## β-GaSe [P6_3/mmc, No. 194], 2D sheet, 1 monolayer
PBE+rVV10L results
conduction band minimum below the vacuum level: 3.86 eV
experiment: GaSe (phase not stated): electron affinity 3.35 eV

## Ga3AlN4 [P3m1], (11-20) surface, 8.0 Å film
GGA-PBEsol results
conduction band minimum below the vacuum level: 3.89 eV

## Li2FCl(11-20) [P3m1, No. 156], slab thickness = 7.1 Å
r²SCAN0+D4 results
conduction band minimum below the vacuum level: 0.80 eV

## theta-Al2O3(100), slab thickness = 17.2 Å
WC results
conduction band minimum below the vacuum level: 2.71 eV
experiment: Al2O3 (amorphous): electron affinity 3 eV

## orthorhombic LiO2(001), slab thickness = 5.3 Å
GGA-PBE results
conduction band minimum below the vacuum level: 4.26 eV

## YNbO4 (yttrium niobium oxide) [P2/c, No. 13], (001)-oriented surface, slab thickness = 7.9 Å
GGA-PBE results
conduction band minimum below the vacuum level: 3.74 eV

## Si(001) [C2/m, No. 12], 17.4-Å-thick slab passivated with hydrogen
GGA-PBEsol results
conduction band minimum below the vacuum level: 3.95 eV

## rutile SnO2(100) [P4_2/mnm, No. 136], slab thickness = 4.8 Å
HSE06@PBE results
conduction band minimum below the vacuum level: 6.17 eV
experiment: SnO2 (rutile, P42/mnm): electron affinity 4.5 eV (approximate, from conduction band minimum versus vacuum)

## Al2PAs(11-20) [R3m, No. 160], slab thickness = 6.0 Å
r²SCAN results
conduction band minimum below the vacuum level: 5.07 eV

## Sc2S2Se [I-4m2], (100) surface, 7.6 Å film
HSE06+D3(BJ) results
conduction band minimum below the vacuum level: 4.80 eV

## LaAlO3 [I4/mcm], (100) surface, 10.8 Å film
PW91 results
conduction band minimum below the vacuum level: 2.45 eV

## HfSiO4(010) [Cmmm, No. 65], slab thickness = 6.5 Å
GGA-PBEsol results
conduction band minimum below the vacuum level: 5.31 eV